{"formula": "titanium monosulfide", "sg": "P6_3/mmc", "xc": "LAK", "density of states within about 0.2 eV of the Fermi energy [states/eV per atom]": 0.644, "⟨v_F⟩ [10⁵ m/s]": 2.634}
{"formula": "V3Ta2Al", "sg": "P4/mmm", "case": "on the lattice of V3W2Al", "xc": "HSE06", "density of states within about 0.2 eV of the Fermi energy [states/eV per atom]": 0.692, "Voigt–Reuss–Hill shear modulus [GPa]": 52.92, "modulus of elasticity (Hill average) [GPa]": 147.3, "elastic constant C11 [GPa]": 304.3, "elastic constant C12 [GPa]": 229.8, "elastic constant C13 [GPa]": 161.2}
{"formula": "Mo6SnPb", "sg": "Pm-3", "xc": "PBEsol", "density of states within about 0.2 eV of the Fermi energy [states/eV per atom]": 0.587}
{"formula": "ZrNb2WC4", "sg": "C2/m", "xc": "HSE06", "density of states within about 0.2 eV of the Fermi energy [states/eV per atom]": 0.310}
{"formula": "TiPd2Ag4", "sg": "C2/m", "xc": "MS1", "density of states within about 0.2 eV of the Fermi energy [states/eV per atom]": 0.446}
{"formula": "NiTaNb2W4", "sg": "C2/m", "xc": "PBEsol", "density of states within about 0.2 eV of the Fermi energy [states/eV per atom]": 0.803}
{"formula": "Ca5Pt4", "sg": "C2/m", "xc": "PBEsol", "remark": "doubtful", "density of states within about 0.2 eV of the Fermi energy [states/eV per atom]": 0.286}
{"formula": "CsInCuSe2", "sg": "Cmme", "xc": "LDA+SOC", "density of states within about 0.2 eV of the Fermi energy [states/eV per atom]": 0.595}
{"formula": "Nb3Al2", "sg": "P4/mbm", "xc": "vdW-DF-C09", "density of states within about 0.2 eV of the Fermi energy [states/eV per atom]": 0.415}
{"formula": "Pt5Pd2Zn", "sg": "I4/mmm", "case": "-1.2% biaxial strain in the (100) plane", "xc": "PBEsol", "density of states within about 0.2 eV of the Fermi energy [states/eV per atom]": 0.971, "total energy per atom referenced to zero strain [meV/atom]": 3.470, "⟨σ_∥⟩ (tension positive) [GPa]": -3.157}
{"formula": "rocksalt vanadium nitride", "case": "at 8 GPa", "xc": "r2SCAN-L", "density of states within about 0.2 eV of the Fermi energy [states/eV per atom]": 0.833, "⟨v_F⟩ [10⁵ m/s]": 4.283}
{"formula": "LaPdCuZn", "sg": "R3m", "xc": "LDA (VWN)", "density of states within about 0.2 eV of the Fermi energy [states/eV per atom]": 0.617, "⟨v_F⟩ [10⁵ m/s]": 4.876}
{"formula": "ZrTi2C3", "sg": "Immm", "case": "+2.4% shear strain between [100] and [001]", "xc": "PBEsol", "density of states within about 0.2 eV of the Fermi energy [states/eV per atom]": 0.153, "total energy per atom referenced to zero strain [meV/atom]": 3.947, "shearing stress [GPa]": 4.846}
{"formula": "TaPt2Se3Te3", "sg": "Cm", "xc": "rVV10", "density of states within about 0.2 eV of the Fermi energy [states/eV per atom]": 0.518}
{"formula": "Sr2InBi5", "sg": "Cmmm", "case": "+4.5% shear strain between [100] and [010]", "xc": "HSE06", "density of states within about 0.2 eV of the Fermi energy [states/eV per atom]": 0.434, "shearing stress [GPa]": 1.348}
{"formula": "YCu2Si", "sg": "Cmcm", "xc": "vdW-DF-C09", "density of states within about 0.2 eV of the Fermi energy [states/eV per atom]": 0.480}